Calculated properties

r²SCAN molecular dynamics predicts that one impact of a neutral 6.8 eV Xe atom on bare Pt(111) (incident at 45° from the normal, on a line that passes 1.17 Å from Pt at the top and 1.94 Å from Pt at the top, slab at 0 K, depths below the host's highest atom, negative above it) (remark: one trajectory, not a mean) has a kinetic energy of the projectile (at 1.3 fs) of 6.87 eV, a kinetic energy of the projectile (at 24 fs) of 6.90 eV, a kinetic energy of the projectile (at 44.4 fs) of 6.89 eV, a kinetic energy of the projectile (at 64.9 fs) of 6.72 eV, a kinetic energy of the projectile (at 85.9 fs) of 6.15 eV and a kinetic energy of the projectile (at 108.7 fs) of 4.11 eV.

r²SCAN molecular dynamics gives one impact of a neutral 25 eV He atom on bare W(100) (incident along the normal, on a line that passes 0.70 Å from W at the top and 1.57 Å from W 1.5 Å below the top, slab at 0 K, depths below the host's highest atom, negative above it) (remark: one trajectory, not a mean) a kinetic energy of the projectile (at 10.8 fs) of 20.17 eV, a kinetic energy of the projectile (at 12.8 fs) of 21.32 eV, a kinetic energy of the projectile (at 18.9 fs) of 21.44 eV, a kinetic energy of the projectile (at 25 fs) of 21.12 eV, a kinetic energy of the projectile (at 31.4 fs) of 23.39 eV and a kinetic energy of the projectile (at 37.2 fs) of 23.60 eV.

r²SCAN molecular dynamics predicts that one impact of a neutral 5 eV Cl atom on clean (100) surface of silicon with buckled dimers in a p(2×2) arrangement (normal impact, in-plane distance from the aim point 1.79 Å for outermost-layer Si and 0.84 Å for Si at depth 1.4 Å, sample at 0 K, depths referenced to the topmost host atom, negative outward) (remark: one trajectory, not a mean) has a kinetic energy of the projectile (at 1.3 fs) of 5.77 eV, a kinetic energy of the projectile (at 12.4 fs) of 6.26 eV, a kinetic energy of the projectile (at 22.9 fs) of 7.07 eV, a kinetic energy of the projectile (at 32.8 fs) of 7.65 eV, a kinetic energy of the projectile (at 43.2 fs) of 4.68 eV and a kinetic energy of the projectile (at 45 fs) of 4.02 eV.

r²SCAN molecular dynamics gives one impact of a neutral 25 eV Ar atom on surface-fluorinated monoclinic HfO$_2$(-111) (F areal density 18.3 nm⁻²) (incident along the normal, aimed at a point 0.1 Å from the highest atom, which is F, on a line that passes 0.08 Å from F 1.8 Å above the top and 0.69 Å from Hf at the top, slab at 0 K, at the moment of the greatest force on the projectile) (remark: the total energy wasn't well conserved; one trajectory, not a mean) a kinetic energy of the projectile of 7.26 eV.